Relaxed structures from a DFT study of these cases:
- an O vacancy with added Se near the interface of amorphous SiO2 on amorphous InGaZnO4
- an O vacancy near the interface of amorphous SiO2 on amorphous InGaZnO4

They can include metastable forms and reference structures, such as a clean host or a free molecule. Learned potentials proposed many of the starting structures, and made any amorphous part.

A periodic cell (Ga20In20O149SeSi35Zn20, charge +3, net moment 1 μB), relaxed in r2SCAN:
245
Lattice="11 0 0 0 11 0 0 0 26.3236" pbc="T T T"
Si 9.287 10.064 0.111
O 7.601 9.948 0.209
O 4.7 10.251 0.164
O 6.717 1.877 0.369
O 9.741 0.537 0.465
O 4.644 3.73 0.55
O 1.555 7.463 0.493
Zn 8.825 2.143 0.565
Zn 0.449 5.793 0.551
Ga 6.263 0.152 0.716
O 2.164 2.486 0.729
O 2.03 10.379 0.803
In 5.402 5.775 0.877
O 9.535 6.018 0.977
O 6.598 7.473 1.165
O 9.995 9.041 1.187
Ga 0.947 8.751 1.83
Zn 3.032 3.867 1.938
In 8.592 7.571 1.852
In 1.895 0.993 2.179
O 9.091 3.219 2.151
O 1.1 4.736 2.159
O 6.075 10.841 2.503
Zn 4.639 9.405 2.599
O 4.326 5.413 2.662
Ga 10.741 3.613 2.817
O 2.771 8.465 2.79
O 0.044 7.486 3.047
O 6.052 2.876 3.184
O 0.752 10.245 3.153
O 0.492 2.03 3.344
O 3.519 10.959 3.3
Zn 7.893 2.479 3.421
O 3.183 2.577 3.461
O 8.196 8.591 3.639
Zn 3.728 7.013 3.703
Ga 5.586 4.55 3.763
Zn 0.882 5.918 3.828
Zn 7.444 10.334 3.826
O 7.046 5.674 3.871
In 5.037 1.246 3.981
Ga 2.292 9.817 4.098
O 8.595 0.867 4.243
O 5.184 8.273 4.219
O 10.424 4.529 4.46
In 10.681 0.619 4.661
In 10.025 8.195 4.709
Zn 6.891 7.463 4.814
O 2.467 6.167 4.935
Ga 2.576 2.236 5.17
In 8.471 4.963 5.266
O 6.227 10.969 5.275
O 1.763 0.603 5.434
O 4.825 4.641 5.452
O 7.335 3.215 5.628
O 2.709 9.05 5.679
O 10.552 9.851 5.746
O 8.651 6.974 5.778
O 4.28 1.924 5.934
Zn 5.082 9.397 5.9
O 0.259 7.037 6.064
In 7.915 1.244 6.348
O 1.879 3.586 6.312
Zn 10.872 3.652 6.265
Ga 3.195 4.993 6.262
O 10.116 1.854 6.353
Ga 1.975 7.543 6.444
Ga 5.69 3.55 6.713
O 6.27 8.021 6.861
O 9.472 4.79 7.217
In 2.071 10.511 7.241
O 3.265 6.5 7.377
Ga 10.066 6.618 7.431
O 4.304 10.18 7.542
O 6.176 1.918 7.632
Zn 10.035 9.817 7.588
O 8.174 10.547 7.565
Ga 4.561 1.006 7.661
O 6.496 4.952 7.797
O 3.99 3.96 7.894
Zn 5.317 6.667 7.935
Ga 7.546 8.832 7.918
O 1.625 8.63 8.126
O 9.25 8.084 8.245
O 2.782 1.292 8.274
Zn 10.363 1.686 8.362
Ga 2.395 3.085 8.416
O 0.314 10.99 8.436
O 8.517 2.307 8.53
Ga 7.981 4.104 8.581
O 0.522 6.139 8.679
O 0.574 3.237 8.846
Ga 6.867 1.563 9.432
In 2.39 7.037 9.364
O 4.506 7.624 9.497
O 5.114 0.734 9.63
Ga 10.85 4.749 9.636
O 9.012 5.135 9.75
O 6.948 9.043 9.671
In 4.857 9.636 9.727
Zn 4.899 4.183 9.777
Zn 0.917 9.66 9.9
O 6.668 3.348 10.085
O 3.141 3.112 10.253
O 2.818 10.126 10.507
O 3.531 5.624 10.581
In 3.111 1.138 10.761
Ga 8.152 6.415 10.759
O 7.636 0.786 10.93
O 6.403 6.008 10.903
In 8.429 9.821 10.943
O 10.433 10.477 10.872
O 1.449 8.076 11.028
O 0.488 5.095 11.37
Ga 4.816 6.772 11.373
O 9.207 7.737 11.4
O 9.852 2.517 11.52
Zn 2.405 4.352 11.523
Ga 10.712 0.933 11.989
In 7.798 2.652 11.954
O 4.766 8.534 12.065
O 1.434 1.631 12.195
In 0.181 7.059 12.298
O 4.013 0.475 12.5
Zn 10.823 3.783 12.638
In 2.777 9.175 12.63
O 5.85 2.605 12.831
O 7.51 9.553 12.837
Se 8.068 5.248 12.904
O 4.406 5.682 13.149
Si 5.014 1.297 13.442
O 2.062 6.997 13.43
O 9.916 10.977 13.443
O 2.215 4.293 13.466
Zn 8.427 7.977 13.502
Ga 5.737 9.228 13.609
O 9.831 5.397 13.704
O 10.318 8.293 13.775
O 1.32 10.073 13.765
Si 2.932 5.732 13.911
O 5.993 0.159 14.039
Zn 7.943 0.175 13.957
O 8.293 2.08 14.074
In 1.946 2.147 14.21
O 10.872 2.765 14.25
Si 10.807 9.802 14.204
In 5.225 4.027 14.373
O 6.662 7.751 14.422
O 4.106 2.209 14.482
O 4.048 9.226 14.524
Si 9.496 2.518 15.085
Si 9.608 5.39 15.41
O 6.299 5.227 15.504
O 3.341 5.583 15.484
O 9.035 3.935 15.748
O 8.554 6.574 15.683
Si 6.9 6.69 15.655
O 10.326 9.937 15.755
O 0.033 5.638 16.086
Si 3.955 9.619 16.12
O 1.797 2.007 16.186
O 9.763 1.456 16.255
O 5.344 10.358 16.459
O 2.702 10.555 16.478
O 7.865 10.744 16.46
Si 9.479 10.933 16.712
O 4.388 3.688 16.858
Si 3.509 5.056 17.03
O 6.432 7.372 17.02
O 3.953 8.308 17.056
Si 2.352 0.959 17.25
O 6.192 1.726 17.247
Si 6.477 0.118 17.279
O 2.028 4.808 17.614
Si 0.547 5.467 17.631
Si 4.904 2.507 17.885
Si 5.069 7.471 17.887
O 3.7 1.453 18.028
O 4.356 6.018 18.008
O 0.611 6.961 18.241
O 9.85 10.693 18.245
O 1.251 0.724 18.398
O 10.512 4.542 18.458
O 6.497 10.601 18.809
Si 10.831 0.644 19.14
O 10.036 2.05 19.248
O 5.328 3.18 19.287
O 5.607 8.125 19.27
O 2.605 8.1 19.601
Si 10.3 3.558 19.739
Si 1.163 7.364 19.704
Si 5.823 9.62 19.913
O 4.303 10.009 20.334
O 3.108 3.962 20.402
O 1.351 5.999 20.538
O 0.157 8.374 20.465
O 0.075 0.011 20.59
O 0.638 3.492 20.625
Si 4.697 3.867 20.609
O 9.095 4.105 20.695
O 5.209 5.393 20.814
Si 3.305 8.852 20.867
Si 1.762 4.536 21.064
O 6.678 9.692 21.27
Si 0.552 9.681 21.36
O 2.138 9.605 21.686
O 4.035 7.692 21.757
O 5.021 2.997 21.927
Si 4.973 6.408 22.055
Si 8.824 3.933 22.281
O 6.446 6.923 22.432
O 7.569 2.968 22.538
O 1.896 4.655 22.665
O 6.057 0.802 22.835
O 10.832 9.684 22.784
Si 6.731 10.332 22.777
O 8.863 7.984 22.86
Si 6.112 2.399 22.951
O 10.178 3.405 22.99
O 8.508 5.357 23.064
O 8.318 10.555 23.083
Si 7.813 6.835 23.235
O 4.338 5.531 23.292
Si 9.402 9.414 23.424
Si 2.897 5.018 23.865
O 6.048 9.377 23.87
O 5.749 2.868 24.472
Si 10.58 3.398 24.56
O 2.333 6.304 24.697
O 0.737 2.306 24.829
O 2.96 3.663 24.777
O 7.539 6.891 24.848
O 9.641 9.386 25.016
O 2.833 9.055 25.064
O 2.993 0.883 25.158
O 10.898 4.891 25.171
O 9.139 3.132 25.306
Si 2.249 2.337 25.426
In 8.706 5.239 25.598
In 6.162 8.424 25.63
Si 2.745 7.533 25.668
Si 3.121 10.428 25.908
Si 5.938 3.191 26.043
O 4.3 7.235 26.142
O 6.881 4.517 26.291

A periodic cell (Ga20In20O149SeSi35Zn20, charge +4), relaxed in r2SCAN:
245
Lattice="11 0 0 0 11 0 0 0 26.3236" pbc="T T T"
Si 9.331 10.081 0.134
O 7.639 9.979 0.247
O 4.721 10.273 0.165
O 6.743 1.901 0.379
O 9.816 0.538 0.493
Zn 8.882 2.132 0.463
Zn 0.477 5.804 0.537
O 1.586 7.475 0.519
O 4.669 3.751 0.559
Ga 6.281 0.173 0.72
O 2.159 2.512 0.725
O 2.057 10.396 0.803
In 5.433 5.801 0.902
O 9.577 6.013 1.009
O 6.664 7.475 1.163
O 10.028 9.035 1.198
Zn 3.054 3.882 1.927
In 8.646 7.573 1.885
Ga 0.934 8.761 1.851
O 9.151 3.196 2.079
In 1.86 1.007 2.152
O 1.107 4.746 2.178
O 6.046 10.884 2.51
Zn 4.569 9.465 2.584
O 4.333 5.447 2.685
Ga 10.742 3.626 2.825
O 2.703 8.506 2.828
O 0.003 7.503 3.102
O 0.727 10.303 3.134
Zn 7.898 2.433 3.242
O 6.077 2.917 3.236
O 3.475 0.002 3.326
O 0.563 2.094 3.445
O 3.223 2.635 3.474
Zn 3.687 7.052 3.702
O 8.182 8.566 3.693
Ga 5.569 4.58 3.806
Zn 0.868 5.923 3.798
Zn 7.402 10.313 3.812
O 7.038 5.699 3.916
In 5.013 1.288 3.973
Ga 2.238 9.871 4.142
O 8.556 0.873 4.199
O 5.134 8.331 4.195
O 10.368 4.518 4.492
In 10.631 0.61 4.603
Zn 6.826 7.479 4.796
In 9.977 8.134 4.789
O 2.416 6.189 4.944
Ga 2.509 2.228 5.125
O 6.196 0.007 5.279
In 8.426 4.955 5.302
O 1.73 0.588 5.451
O 4.822 4.729 5.513
O 7.271 3.257 5.746
O 2.668 9.044 5.704
O 10.609 9.824 5.707
O 4.235 1.968 5.932
O 8.632 6.956 5.932
Zn 5.035 9.428 5.88
Zn 10.784 3.555 6.246
Ga 3.12 4.972 6.226
O 0.198 7.001 6.191
In 7.804 1.231 6.297
O 1.806 3.563 6.31
O 10.005 1.752 6.389
Ga 1.917 7.548 6.477
Ga 5.651 3.566 6.759
O 6.176 7.999 6.826
O 9.392 4.682 7.308
In 2.036 10.494 7.27
O 3.161 6.437 7.413
Zn 9.98 10.221 7.432
O 8.12 10.347 7.418
Ga 9.968 6.502 7.486
O 4.278 10.228 7.537
Ga 4.496 1.059 7.629
O 6.142 1.901 7.676
Zn 5.195 6.622 7.79
O 3.934 3.937 7.871
Ga 7.449 8.715 7.95
O 6.405 4.903 8.007
O 1.584 8.602 8.151
O 2.732 1.307 8.29
Zn 10.318 1.714 8.429
Ga 2.336 3.096 8.398
O 0.323 0.024 8.455
O 8.45 2.234 8.648
O 8.743 7.471 8.605
Ga 7.989 4.056 8.679
O 0.381 6.152 8.84
O 0.535 3.22 8.88
O 4.476 7.724 9.347
In 2.306 7.031 9.391
Ga 6.784 1.568 9.508
O 5.017 0.812 9.672
Zn 4.862 4.162 9.698
O 6.891 9.108 9.698
In 4.797 9.744 9.686
Ga 10.861 4.681 9.779
Zn 0.812 9.663 9.928
O 9.003 4.95 10.02
O 3.11 3.151 10.249
O 6.588 3.336 10.23
Ga 8.351 6.69 10.266
O 2.732 10.134 10.443
O 3.668 5.692 10.579
In 2.974 1.16 10.687
O 10.257 10.504 10.824
O 7.474 0.745 11.043
O 6.614 6.296 10.997
Ga 4.889 7.048 11.053
O 1.43 8.074 11.1
In 8.32 9.805 11.083
O 0.721 4.965 11.441
O 9.639 2.585 11.595
Zn 2.61 4.386 11.627
O 9.249 7.589 11.551
Ga 10.52 0.973 11.909
O 4.812 8.733 11.923
O 1.288 1.568 12.092
In 7.573 2.593 12.071
In 0.282 6.944 12.387
O 3.789 0.405 12.488
In 2.783 9.264 12.563
Zn 10.711 3.805 12.665
Se 6.712 5.605 12.863
O 5.627 2.493 12.996
O 4.974 6.288 12.984
O 7.601 9.339 13.004
O 2.441 7.038 13.34
O 9.883 10.99 13.447
Si 4.862 1.094 13.459
O 3.244 4.422 13.5
Zn 8.606 7.78 13.509
O 10.138 5.523 13.566
Ga 5.741 9.138 13.587
O 5.991 0.023 13.838
O 10.517 8.337 13.801
O 1.355 10.261 13.847
Si 3.5 5.993 13.894
Zn 7.929 0.093 14.091
O 8.228 2.065 14.098
In 1.761 1.421 14.181
O 10.906 2.662 14.201
Si 10.815 9.864 14.222
O 4.007 9.251 14.502
O 3.935 1.728 14.663
In 4.903 3.591 14.706
O 6.387 5.154 14.837
O 6.391 7.875 14.778
Si 9.5 2.551 15.025
Si 9.729 5.471 15.145
O 8.531 6.605 15.291
O 9.089 4.045 15.518
O 3.765 5.869 15.508
Si 6.891 6.596 15.568
O 10.354 10.041 15.77
O 10.972 5.8 16.081
Si 4.064 9.575 16.116
O 1.641 1.684 16.16
O 9.707 1.573 16.28
O 5.363 10.501 16.348
O 7.882 10.817 16.395
Si 9.497 0.035 16.721
O 2.772 10.355 16.674
O 4.446 3.786 16.819
Si 3.563 5.215 17.021
O 4.359 8.254 16.988
O 6.534 6.659 17.117
Si 6.491 0.183 17.23
O 6.185 1.801 17.214
Si 2.338 0.81 17.299
O 2.041 4.891 17.355
Si 0.543 5.529 17.571
Si 4.892 2.534 17.895
Si 5.277 7.329 17.936
O 3.663 1.526 17.953
O 4.288 6.047 18.178
O 0.65 6.986 18.242
O 9.842 10.752 18.247
O 10.599 4.534 18.413
O 1.312 0.623 18.522
O 6.54 10.632 18.739
Si 10.846 0.64 19.191
O 10.104 2.073 19.238
O 5.902 8.101 19.204
O 5.313 3.228 19.268
O 2.644 8.107 19.557
Si 10.363 3.584 19.721
Si 1.201 7.384 19.705
Si 5.942 9.615 19.868
O 4.394 9.945 20.203
O 3.146 4.02 20.418
O 1.379 6.024 20.541
O 0.209 8.399 20.469
O 0.692 3.514 20.615
Si 4.73 3.902 20.633
O 9.147 4.139 20.65
O 0.011 0.01 20.652
O 5.288 5.41 20.828
Si 3.356 8.864 20.81
Si 1.791 4.57 21.085
O 6.751 9.749 21.242
Si 0.6 9.696 21.381
O 2.209 9.673 21.607
O 4.082 7.709 21.705
O 5.061 2.997 21.918
Si 5.019 6.435 22.06
Si 8.868 3.978 22.243
O 6.475 6.977 22.449
O 7.61 3.013 22.496
O 1.917 4.689 22.683
O 6.141 0.831 22.838
O 10.939 9.646 22.833
Si 6.83 10.368 22.767
Si 6.172 2.429 22.95
O 10.226 3.458 22.948
O 8.908 8.017 22.854
O 8.544 5.4 23.003
O 8.424 10.59 23.036
Si 7.861 6.866 23.226
O 4.36 5.558 23.28
Si 9.474 9.431 23.433
Si 2.928 5.043 23.88
O 6.166 9.41 23.87
O 5.805 2.905 24.468
Si 10.603 3.445 24.525
O 2.38 6.322 24.726
O 0.752 2.343 24.808
O 2.993 3.679 24.778
O 7.594 6.901 24.841
O 9.654 9.404 25.03
O 2.858 9.071 25.07
O 3.006 0.906 25.158
O 9.143 3.17 25.235
O 10.923 4.923 25.163
Si 2.259 2.36 25.418
In 8.737 5.258 25.627
In 6.235 8.441 25.634
Si 2.781 7.557 25.696
Si 3.142 10.45 25.906
Si 5.967 3.218 26.048
O 4.339 7.274 26.173
O 6.906 4.543 26.312

A periodic cell (Ga20In20O149SeSi35Zn20, charge +2), relaxed in r2SCAN:
245
Lattice="11 0 0 0 11 0 0 0 26.3236" pbc="T T T"
Si 9.322 10.068 0.145
O 4.754 10.269 0.099
O 7.631 9.955 0.243
O 6.731 1.884 0.352
O 9.783 0.536 0.483
Zn 8.853 2.137 0.548
O 4.664 3.735 0.55
O 1.572 7.471 0.517
Zn 0.463 5.791 0.579
Ga 6.285 0.161 0.727
O 2.18 2.495 0.738
O 2.107 10.406 0.812
In 5.415 5.78 0.892
O 9.553 6.01 1.002
O 6.632 7.462 1.163
O 10.018 9.026 1.212
In 8.618 7.564 1.877
Ga 0.946 8.723 1.888
Zn 3.041 3.865 1.958
In 1.914 0.991 2.187
O 9.098 3.201 2.153
O 1.097 4.722 2.19
O 6.059 10.828 2.505
O 4.327 5.41 2.675
Zn 4.61 9.401 2.651
Ga 10.728 3.597 2.842
O 2.727 8.464 2.841
O 0.027 7.456 3.094
O 0.763 10.264 3.13
O 6.049 2.865 3.174
O 3.515 10.945 3.346
O 0.525 2.037 3.389
Zn 7.892 2.446 3.402
O 3.195 2.563 3.471
Zn 3.696 7.005 3.733
O 8.188 8.536 3.682
Ga 5.58 4.53 3.778
Zn 7.422 10.282 3.831
O 7.045 5.647 3.909
Zn 0.866 5.879 3.862
In 5.044 1.238 3.992
O 8.581 0.82 4.218
O 5.162 8.258 4.22
Ga 2.258 9.84 4.167
O 10.396 4.49 4.502
In 10.66 0.582 4.615
Zn 6.857 7.425 4.836
In 9.991 8.106 4.772
O 2.443 6.143 4.967
Ga 2.566 2.189 5.172
In 8.435 4.922 5.323
O 6.211 10.946 5.282
O 1.768 0.548 5.448
O 4.818 4.624 5.466
O 7.305 3.16 5.619
O 2.722 9.002 5.711
O 10.682 9.776 5.675
O 4.281 1.908 5.941
O 8.645 6.932 5.886
Zn 5.051 9.373 5.913
O 0.231 6.98 6.16
In 7.863 1.187 6.333
O 1.853 3.535 6.31
Zn 10.831 3.527 6.283
Ga 3.172 4.948 6.265
O 10.06 1.721 6.382
Ga 1.952 7.515 6.509
Ga 5.689 3.512 6.725
O 6.201 7.964 6.852
O 9.437 4.654 7.251
O 8.215 10.292 7.319
In 2.11 10.453 7.294
O 3.231 6.425 7.425
Zn 10.07 10.132 7.422
Ga 10.037 6.459 7.482
O 4.319 10.176 7.575
Ga 4.557 1.003 7.682
O 6.19 1.866 7.655
O 6.524 4.913 7.786
O 3.982 3.906 7.875
Zn 5.268 6.596 7.906
Ga 7.492 8.716 7.925
O 1.63 8.556 8.151
O 2.784 1.28 8.276
Zn 10.352 1.659 8.447
Ga 2.372 3.061 8.412
O 0.381 10.982 8.43
O 8.83 7.503 8.537
O 8.483 2.202 8.601
Ga 7.979 4.035 8.657
O 0.556 3.191 8.83
O 0.461 6.086 8.779
In 2.372 7 9.428
Ga 6.822 1.565 9.543
O 4.547 7.644 9.477
O 6.968 9.192 9.647
O 5.072 0.774 9.681
Zn 4.822 4.128 9.755
Ga 10.891 4.644 9.767
In 4.844 9.678 9.791
O 9.043 4.987 9.893
Zn 0.854 9.662 9.97
O 6.593 3.379 10.058
Ga 8.414 6.722 10.203
O 3.093 3.118 10.254
O 2.759 10.126 10.458
O 3.696 5.609 10.582
In 3.01 1.135 10.734
O 10.306 10.593 10.769
O 6.681 6.264 10.857
O 7.559 0.868 11.102
O 1.456 8.049 11.088
In 8.384 9.872 11.054
Ga 4.888 6.94 11.3
O 0.704 5.011 11.402
O 9.729 2.674 11.501
O 9.259 7.698 11.459
Zn 2.569 4.373 11.642
Ga 10.549 1.06 11.882
O 4.838 8.814 11.901
In 7.646 2.847 12.044
O 1.327 1.601 12.07
In 0.205 7.009 12.402
O 3.763 0.431 12.565
Se 7.108 5.409 12.556
In 2.767 9.216 12.635
Zn 10.719 3.872 12.684
O 5.603 2.542 12.867
O 7.566 9.446 12.913
O 4.482 6.568 13.101
O 9.871 0.063 13.379
Si 4.865 1.195 13.467
O 2.962 4.534 13.533
Zn 8.444 7.782 13.471
O 10.257 5.542 13.626
O 2.004 7.19 13.6
Ga 5.735 9.179 13.577
O 10.346 8.419 13.743
O 1.307 10.28 13.824
O 5.953 0.09 13.899
Zn 7.891 0.219 13.855
Si 3.182 6.149 13.938
O 8.245 2.129 14.052
In 1.802 1.462 14.154
O 10.911 2.634 14.156
Si 10.748 9.911 14.175
In 4.86 3.865 14.463
O 4.013 9.262 14.518
O 3.947 1.926 14.621
O 6.533 7.819 14.567
Si 9.513 2.561 15.002
O 6.396 5.074 15.043
Si 9.756 5.494 15.169
O 8.542 6.58 15.317
O 9.166 4.048 15.535
O 3.55 5.928 15.541
Si 6.881 6.547 15.501
O 10.31 10.083 15.73
O 1.622 1.731 16.134
O 10.981 5.827 16.141
Si 4.026 9.61 16.124
O 9.682 1.587 16.269
O 5.335 10.503 16.392
O 7.852 10.825 16.47
O 2.731 10.411 16.642
Si 9.459 0.052 16.703
O 4.375 3.816 16.766
Si 3.515 5.224 17.019
O 6.528 6.881 17.035
O 4.248 8.294 17.016
O 6.169 1.828 17.212
Si 6.465 0.218 17.25
Si 2.322 0.87 17.273
O 2.02 4.901 17.503
Si 0.522 5.542 17.624
Si 4.862 2.596 17.811
O 3.653 1.558 17.93
Si 5.246 7.377 17.891
O 4.319 6.055 18.141
O 9.867 10.762 18.223
O 0.601 7 18.308
O 1.312 0.695 18.518
O 10.555 4.558 18.464
O 6.484 10.686 18.778
Si 10.845 0.656 19.172
O 5.277 3.27 19.214
O 5.834 8.133 19.201
O 10.074 2.076 19.268
O 2.619 8.114 19.606
Si 10.334 3.586 19.745
Si 1.179 7.386 19.753
Si 5.903 9.634 19.869
O 4.366 9.966 20.267
O 3.123 4.004 20.442
O 0.188 8.394 20.53
O 0.024 0.014 20.633
O 0.663 3.517 20.645
Si 4.716 3.905 20.592
O 1.372 6.03 20.595
O 9.126 4.135 20.697
O 5.253 5.418 20.822
Si 3.34 8.87 20.852
Si 1.775 4.562 21.104
O 6.739 9.733 21.239
Si 0.587 9.713 21.398
O 4.07 7.713 21.747
O 2.191 9.672 21.657
O 5.082 2.995 21.873
Si 5.004 6.428 22.064
Si 8.86 3.963 22.286
O 6.474 6.943 22.448
O 7.608 2.994 22.543
O 1.901 4.666 22.704
O 6.112 0.815 22.827
O 10.906 9.692 22.844
Si 6.799 10.349 22.76
Si 6.151 2.415 22.937
O 8.902 8.009 22.865
O 10.213 3.439 22.994
O 8.54 5.387 23.057
O 8.388 10.579 23.06
Si 7.849 6.863 23.245
O 4.35 5.545 23.287
Si 9.452 9.431 23.446
Si 2.916 5.04 23.888
O 6.137 9.38 23.852
O 5.761 2.884 24.452
Si 10.602 3.427 24.57
O 2.364 6.331 24.713
O 0.759 2.329 24.832
O 2.985 3.685 24.796
O 7.577 6.912 24.856
O 9.651 9.389 25.041
O 3.018 0.908 25.145
O 2.849 9.07 25.068
O 10.929 4.911 25.189
O 9.155 3.152 25.297
Si 2.268 2.354 25.435
In 8.728 5.25 25.62
In 6.199 8.448 25.641
Si 2.764 7.557 25.695
Si 3.162 10.452 25.898
Si 5.952 3.2 26.03
O 4.32 7.262 26.169
O 6.887 4.533 26.27

A periodic cell (Ga20In20O149SeSi35Zn20, charge +1, net moment 1 μB), relaxed in r2SCAN:
245
Lattice="11 0 0 0 11 0 0 0 26.3236" pbc="T T T"
O 6.883 4.549 0.014
Si 9.324 10.079 0.128
O 4.749 10.284 0.08
O 7.631 9.966 0.19
O 6.721 1.891 0.407
O 9.773 0.545 0.49
O 1.542 7.476 0.512
Zn 8.835 2.141 0.588
O 4.646 3.754 0.585
Zn 0.448 5.784 0.569
Ga 6.285 0.154 0.726
O 2.163 2.496 0.723
O 2.103 10.418 0.801
In 5.397 5.805 0.924
O 9.54 6.011 0.993
O 6.622 7.485 1.166
O 9.997 9.027 1.198
In 8.616 7.561 1.883
Ga 0.919 8.71 1.893
Zn 3.01 3.866 1.956
In 1.907 0.992 2.18
O 9.052 3.203 2.186
O 1.07 4.72 2.181
O 6.061 10.785 2.493
Zn 4.607 9.367 2.648
O 4.292 5.41 2.681
Ga 10.698 3.596 2.84
O 2.702 8.444 2.83
O 10.981 7.454 3.088
O 0.748 10.25 3.116
O 6.015 2.838 3.155
O 3.516 10.916 3.321
O 0.489 2.023 3.351
O 3.168 2.53 3.438
Zn 7.864 2.442 3.459
O 8.165 8.511 3.688
Ga 5.541 4.5 3.766
Zn 3.658 6.992 3.752
Zn 7.404 10.254 3.845
O 7.006 5.618 3.912
Zn 0.824 5.877 3.866
In 5.04 1.199 3.983
O 8.565 0.786 4.223
O 5.138 8.227 4.215
Ga 2.248 9.83 4.151
O 10.364 4.498 4.486
In 10.65 0.57 4.599
In 9.966 8.113 4.785
Zn 6.825 7.393 4.85
O 2.4 6.133 4.965
Ga 2.565 2.181 5.155
In 8.388 4.897 5.333
O 6.185 10.9 5.28
O 1.772 0.53 5.395
O 4.76 4.572 5.435
O 7.283 3.096 5.577
O 2.695 8.979 5.696
O 10.681 9.777 5.689
O 4.279 1.886 5.918
O 8.615 6.918 5.879
Zn 5.022 9.33 5.922
O 0.195 7.001 6.163
In 7.883 1.155 6.348
O 10.09 1.716 6.342
O 1.839 3.521 6.257
Zn 10.837 3.529 6.256
Ga 3.139 4.929 6.266
Ga 1.926 7.501 6.519
Ga 5.629 3.449 6.689
O 6.153 7.908 6.856
O 9.434 4.634 7.21
In 2.057 10.442 7.247
O 8.209 10.226 7.29
O 3.192 6.397 7.418
Ga 9.98 6.459 7.471
Zn 10.06 10.076 7.459
O 6.149 1.782 7.63
O 4.284 10.123 7.581
Ga 4.514 0.944 7.675
O 6.526 4.864 7.658
O 3.97 3.875 7.873
Ga 7.452 8.667 7.915
Zn 5.265 6.548 7.99
O 2.755 1.234 8.206
O 1.625 8.57 8.165
Zn 10.364 1.652 8.412
O 0.366 10.964 8.442
O 8.472 2.148 8.471
Ga 2.387 2.998 8.452
O 8.769 7.462 8.548
Ga 7.942 3.984 8.578
O 0.429 6.079 8.719
O 0.563 3.188 8.79
In 2.322 6.961 9.418
Ga 6.788 1.486 9.461
O 4.418 7.615 9.483
O 6.904 9.177 9.617
O 5.026 0.715 9.716
Ga 10.825 4.638 9.679
Zn 4.841 4.091 9.794
O 8.99 4.941 9.807
In 4.794 9.605 9.788
O 6.622 3.317 9.94
Zn 0.941 9.683 10.015
O 3.13 3.046 10.24
Ga 8.237 6.627 10.207
O 6.473 6.19 10.539
O 3.592 5.551 10.573
O 2.855 10.134 10.742
O 10.355 10.509 10.799
O 7.644 0.766 10.92
In 3.146 1.142 10.989
In 8.418 9.782 10.973
O 1.422 8.019 11.064
O 0.573 5.026 11.327
Ga 4.88 6.749 11.317
O 9.763 2.603 11.428
O 9.166 7.642 11.405
Zn 2.415 4.299 11.539
Ga 10.598 1.001 11.872
In 7.719 2.698 11.875
O 1.298 1.69 11.989
O 4.78 8.52 12.037
O 5.689 2.54 12.419
In 0.161 6.976 12.354
Zn 10.61 3.903 12.634
Se 7.653 5.198 12.676
In 2.718 8.973 12.739
O 7.555 9.473 12.843
O 3.591 1.069 13.062
O 4.503 5.786 13.123
O 9.882 0.06 13.373
O 2.131 6.939 13.437
Zn 8.435 7.814 13.431
O 2.417 4.226 13.472
Si 5.085 1.522 13.553
Ga 5.759 9.202 13.56
O 5.936 0.145 13.69
O 10.286 5.565 13.691
O 10.313 8.39 13.693
O 1.309 10.142 13.711
Zn 7.899 0.201 13.814
Si 3.053 5.692 13.926
In 1.925 2.083 14.017
O 8.211 2.119 14.039
O 10.85 2.689 14.122
Si 10.777 9.883 14.122
In 5.711 4.252 14.173
O 6.644 7.789 14.466
O 4.07 9.235 14.515
O 4.95 2.474 14.839
Si 9.473 2.574 14.986
Si 9.781 5.508 15.242
O 9.115 4.063 15.531
O 3.397 5.653 15.51
O 8.655 6.665 15.495
O 6.311 5.374 15.723
Si 7.01 6.793 15.713
O 10.335 10.054 15.686
O 2.065 2.081 15.997
Si 4.038 9.724 16.087
O 9.73 1.576 16.224
O 0.072 5.721 16.166
O 5.373 10.611 16.285
O 2.73 10.577 16.469
O 7.883 10.809 16.465
Si 9.494 0.034 16.657
Si 2.452 1.046 17.144
O 4.399 3.782 17.078
Si 3.586 5.159 17.057
O 6.653 7.524 17.107
O 4.182 8.497 17.114
Si 6.497 0.213 17.255
O 6.3 1.815 17.389
O 2.098 4.979 17.683
Si 0.584 5.545 17.678
Si 5.239 7.562 17.909
O 3.776 1.452 18.008
Si 4.956 2.556 17.951
O 4.451 6.161 17.992
O 1.258 0.949 18.226
O 9.918 10.778 18.182
O 0.566 7.032 18.321
O 10.58 4.575 18.504
O 6.444 10.572 18.742
Si 10.909 0.729 19.056
O 10.061 2.09 19.288
O 5.358 3.114 19.425
O 5.688 8.127 19.368
O 2.599 8.145 19.645
Si 10.331 3.598 19.769
Si 1.157 7.412 19.763
Si 5.85 9.653 19.93
O 3.118 4.016 20.424
O 4.331 10.019 20.383
O 0.265 0.054 20.47
O 0.161 8.418 20.542
O 1.351 6.049 20.6
O 0.649 3.533 20.69
Si 4.698 3.872 20.673
O 9.105 4.14 20.707
O 5.244 5.39 20.873
Si 3.327 8.868 20.909
Si 1.778 4.583 21.097
O 6.731 9.806 21.27
Si 0.599 9.758 21.357
O 4.048 7.696 21.788
O 2.168 9.619 21.75
O 4.955 3.034 22.032
Si 5.01 6.431 22.088
Si 8.819 3.976 22.29
O 6.484 6.97 22.435
O 7.533 3.047 22.544
O 1.937 4.696 22.696
O 10.808 9.864 22.74
Si 6.736 10.381 22.802
O 6.057 0.848 22.888
O 8.9 8.053 22.875
Si 6.098 2.447 23.002
O 10.156 3.42 23.007
O 8.543 5.415 23.059
Si 7.853 6.894 23.242
O 8.31 10.616 23.156
O 4.381 5.577 23.349
Si 9.427 9.493 23.44
Si 2.933 5.05 23.899
O 6.053 9.38 23.851
O 5.77 2.904 24.528
Si 10.573 3.423 24.575
O 2.356 6.328 24.732
O 0.744 2.338 24.818
O 2.982 3.688 24.797
O 7.569 6.931 24.853
O 9.714 9.429 25.022
O 3.002 0.912 25.125
O 2.836 9.073 25.068
O 10.904 4.914 25.175
O 9.137 3.152 25.326
Si 2.254 2.358 25.423
In 8.704 5.255 25.618
In 6.173 8.454 25.639
Si 2.746 7.565 25.703
Si 3.154 10.461 25.887
Si 5.948 3.215 26.1
O 4.298 7.278 26.195
